DFT results

At the DFT (PBEsol) level, Si replacing Bi in Li2AgBiCl6 (R3) (1 of 4 replaced) shows a net spin moment of the cell of 1 μB and a largest spin moment on one atom of 0.318 μB.
According to PET-OMat-S (machine-learned potential), Cu6Ru6NbIr3 (P3m1) has a shear modulus (Hill average) of 93.13 GPa, a Young's modulus (Hill average) of 244.1 GPa, a highest zone-centre vibration of the computed cell of 250.7 cm⁻¹, an energy of mixing from Cu3Ru3Ir2 and Cu3Ru3Nb2 in the P-3m1 structure of 21.38 meV/atom, a Poisson's ratio (Hill average) of 0.311 and a longitudinal speed of sound in a polycrystal of 5.195 km/s.
At the r2SCAN+rVV10 level, Fe replacing Ni in Ir2CoNiAl4 (P4/mmm) (1 of 4 replaced) shows a density of states within about 0.4 eV of the Fermi level of 0.265 states/eV per atom, a spin polarisation near the Fermi level of 31.34 %, a net spin moment of the cell of 3.561 μB and a largest spin moment on one atom of 1.002 μB.
At the DFT (PBEsol) level, Ru7Ge2Si5 (P4/mmm) shows an elastic constant C33 of 488.8 GPa, an elastic constant C44 of 76.24 GPa and a Poisson's ratio (Hill average) of 0.319.